Computed values

RbNbO$_{3}$ (R3m, No. 160) by PBEsol (remark: without LO-TO splitting) → top zone-centre optical mode 575 1/cm
WMoSn (I4/mmm), +0.5% biaxial strain in the (001) plane by CHGNet 0.3.0 (machine-learned potential) (remark: without LO-TO splitting) → top zone-centre optical mode 179 1/cm